Calculated properties

Crystal & Case & Theory & Remark & Isotropic hyperfine constant a(²⁹Si) [MHz] & b(²⁹Si) (A∥ = a + 2b) [MHz] \\
\hline
Si (silicon) & palladium on a lattice site (PdSi), charge -1, spin 1/2, about C1 symmetry, nucleus: Si with 4 Si at 2.35 to 2.36 Å, 6.0 Å from the atom with the most spin & DD-PBE0 on HSE06 geometries & not the lowest state that a search found; the ground state is unsure; the isotropic part lacks core polarization & -31.1 & -3.92 \\
4H-silicon carbide & fluorine–vacancy defect pair (FC–VC), 4H polytype, charge 0, spin 1/2, on the quasi-cubic site of C and the quasi-cubic site of C, about C1 symmetry, nucleus: Si with 3 C at 1.88 to 1.96 Å and 1 Si at 2.43 Å, 2.96 Å from the atom with the most spin & r2SCAN on HSE06 geometries & the isotropic part lacks core polarization & -63.3 & -3.59 \\